## tetragonal Rb2Sc2F4BrCl3 [I4mm, #107]
BEEF-vdW results
energy of mixing ΔE_mix (reference states: RbScF2Cl2 and RbScF2Br2, both in space group P4/mmm): 1.700 meV per atom